Calculated properties

With r²SCAN+D3(BJ), we obtain for rhombohedral ordered NaGaS1.5Se0.5 (R3m, rhombohedral) a volume of 25.3 Å³/atom.
Calculations on monoclinic NbTiMo2Si4 (Pm, monoclinic) with HISS yield a theoretical band gap of 0.00 eV.
With r²SCAN, we obtain for monoclinic BaSrRuCdO6 (Cm, monoclinic) a volume of 13.9 Å³/atom.
Calculations on Tl2O2ClI (Pmm2) (+2.4% biaxial strain in the (001) plane) with r²SCAN+D3(BJ) yield a longest distance from O to its first shell of neighbours of 2.390 Å and a strain normal to the (001) plane of -2.541 %.
With r²SCAN, we obtain for monoclinic Ni5PtB6 (Cm, monoclinic) a lowest optical phonon at the zone centre (negative if imaginary) of 131.3 cm⁻¹.
With HSE06, we obtain for orthorhombic Si3C (Pmn2_1, orthorhombic) (-0.5% biaxial strain parallel to (100)) a theoretical band gap of 0.00 eV.
With vdW-DF-cx, we obtain for tetragonal ordered TiNbSe0.25S0.75 (I4mm, tetragonal) (remark: doubtful: it includes the strain energy of another functional's geometry) an energy of mixing from TiNbSe and TiNbS in the P4/nmm structure of 5.216 meV/atom.
Calculations on monoclinic NaC2S2 (C2/m, monoclinic) with GGA-PBEsol yield a density of 1.704 g/cm³, a mean distance to the nearest neighbour of 1.832 Å, a lattice constant a of 13.87 Å, a lattice constant b of 7.740 Å, a lattice constant c of 4.211 Å and a β of the conventional cell of 106.6 °.